According to r2SCAN+rVV10, a V monomer on W(110) (remark: functionals disagree on its spin) has a shortest interatomic distance to W at the top of the lowest hopping barrier of 2.47 Å, an adatom height at the transition state of the easiest hop, relative to the clean surface's outermost atom of 1.99 Å, a Bader charge at the transition state for the most favourable hop of 0.49 e and an adatom spin moment magnitude (Hirshfeld) at the lowest-barrier hopping saddle point of 2.47 μB.
According to DD-PBE0 on HSE06 geometries, Mn substituting for Al in aluminum nitride (charge +1, spin 3/2, about Cs symmetry, nucleus: Mn with 4 N at 1.87 to 1.90 Å, part of the defect and with the most spin) (remark: transition-metal guests' couplings missed their lab check; the orbital term is left out, and may be large) has a ⁵⁵Mn isotropic hyperfine coupling constant of -90.8 MHz and an axial hyperfine constant b(⁵⁵Mn) (A∥ = A_iso + 2b) of -25.8 MHz.
At the HISS level, interstitial O atom in the vicinity of the a-HfO2/a-In2O3 interface (2.3 Å into the amorphous In2O3 from interface 2, bonded to 1 In + 1 O at charge +2, bonded to 3 In at charge -2) (remark: one site in one model; not converged with the cell's size; the same calculation in HSE06 missed its lab check) shows a +2/+1 trap level above the valence band edge of amorphous In2O3 of 1.55 eV and a +1/0 trap level above the valence band edge of amorphous In2O3 of 1.88 eV.
At the r2SCAN ΔSCF on r2SCAN+rVV10 geometries level, an O atom (bonded to 2 H, and to Si of the surface) of intact adsorbed H2O on clean (10-10) surface of β-Si3N4 (coverage 0.76 per nm²) (remark: not checked against measurements; less sure, as electrons probably drifted into a level that the hole pulls down) shows an O 1s chemical shift referenced to the oxygen atom bonded to 2 H in the free H2O molecule of 3.14 eV and an O 1s core-level shift minus its initial-state part, relative to O bonded to 2 H in gas-phase H2O of -1.96 eV.
According to G0W0@ωB97X-D3(BJ)//ωB97X-D3(BJ), gaseous Ru(allyl)I(CO)2 (name: (allyl)dicarbonyliodoruthenium) (remark: not checked against measurements) has a negative of the energy of occupied level 13 relative to vacuum, counted from the highest, degenerate levels grouped of 17.2 eV, a negative of the energy of occupied level 14 relative to vacuum, counted from the highest, degenerate levels grouped of 19.3 eV, a negative of the energy of occupied level 15 relative to vacuum, counted from the highest, degenerate levels grouped of 19.5 eV, a negative of the energy of occupied level 16 relative to vacuum, counted from the highest, degenerate levels grouped of 19.8 eV, a negative of the energy of occupied level 17 relative to vacuum, counted from the highest, degenerate levels grouped of 22.5 eV and a negative of the energy of occupied level 18 relative to vacuum, counted from the highest, degenerate levels grouped of 26.1 eV.
According to r²SCAN, an O vacancy with added H and F near the interface of monoclinic HfO2(001) on amorphous SiO2 (0.7 Å into the monoclinic HfO2 from interface 1) (remark: one site in one model; not checked against measurements) has a passivation reaction energy (negative if exothermic) exchanging atoms with H2 molecules and F2 molecules (Fermi level at mid-gap of monoclinic HfO2) of -5.21 eV and a passivation reaction energy (negative if exothermic) from HF (Fermi level at mid-gap of monoclinic HfO2) of -2.39 eV.
According to binary-encounter-Bethe (BEB) theory on G0W0 levels//ωB97X-D3(BJ), gaseous OsBr4 (name: osmium tetrabromide) (remark: not checked against measurements; a ground state's spin is unsure) has an electron-impact ionization rate constant (Maxwellian EEDF, Te = 2 eV) of 9.7e-16 m³/s, an electron-impact ionization rate constant (Maxwellian EEDF, Te = 3 eV) of 7.1e-15 m³/s, an electron-impact ionization rate constant (Maxwellian EEDF, Te = 5 eV) of 4.1e-14 m³/s and an electron-impact ionization rate constant (Maxwellian EEDF, Te = 10 eV) of 1.9e-13 m³/s.
At the r2SCAN ΔSCF on r2SCAN+rVV10 geometries level, a Cl atom (bonded to In of the surface) of reacted SiHCl3 (split into Cl2HSi (on P) and Cl (on In)) on bare InP(110) surface (coverage 0.68 per nm²) (remark: its lab check passed, but had no case like this; other products may be lower) shows a Cl 2p3/2 binding energy (referenced to the vacuum level of the adsorbate-free surface, calibrated to one measured line) of 202.61 eV.
At the HSE06 ΔSCF on r2SCAN+rVV10 geometries level, a surface O atom (bonded to 2 Hf, and to Si of the adsorbate; level with the adsorbate-free surface's top heavy atom) beside reacted SiCl4 (split into Cl3Si (on Hf and O) and Cl (on Hf)) on fluorinated monoclinic HfO2(001), with 7.6 bridging F per nm² (coverage 0.95 per nm²) (remark: its lab check passed, but had no case like this; one of several forms of this termination; the surface is metastable, as it has a lower form; other products may be lower) shows an O 1s binding energy (referenced to the vacuum level of the adsorbate-free surface, calibrated to one measured line) of 537.69 eV and an O 1s binding energy shift relative to the substrate peak of 1.21 eV.
At the r2SCAN with a full core hole level, an O atom (of a hydroxyl; neighbours Ga at 1.88 Å (which has 4 O), Zn at 1.99 Å (4 O); H at 0.989 Å; 0.99 Å from the defect) at interstitial H (charge +1; as a hydroxyl; nearest metals Ga at 2.4 Å, Zn at 2.4 Å, Zn at 2.4 Å, Zn at 2.7 Å and Zn at 2.9 Å) in amorphous Ga-Zn oxide (Ga:Zn = 1:2) (1 eV broadening, energy scale calibrated to ZnO's measured peak) (remark: such values missed their lab check; a learned potential made the glass; includes a lasting rearrangement of the glass) shows an E_onset (O K-edge, σ = 0.25 Mb) of 533.94 eV, an O K-edge XAS intensity-weighted average energy (IWAE, 528–548 eV) of 539.69 eV and a photon energy at the only peak of the oxygen K-edge X-ray absorption spectrum of 538.6 eV.
According to HSE06 on r2SCAN+rVV10 geometries, ZB Zn0.67Mg0.33O containing indium dopants on 8.33% of cation sites and compensating cation vacancies at a site fraction of 4.17% (stress-free, one quasi-random Zn26Mg16In4O48 cell) (remark: this method missed its lab check) has a calculated band gap (counting any defect levels) of 2.49 eV.
According to GGA-PBEsol, the band of the bend of OH bonded to Si (mixed with the Si-O stretch of OH bonded to Si; the 3rd highest in wavenumber of 3 such; 2 modes per cell) at the reacting site after the step O-H* + Si(nPr)(OMe)3 → O-Si(OMe)3* + C3H8 on (101) surface of α-cristobalite SiO2 with 4.9 Q³ silanols/nm² (1.6 nm² cell) (remark: such values missed their lab check in r2SCAN+rVV10; the product may have lower forms) has an ω_harm (intensity-weighted mean) of 908 cm-1.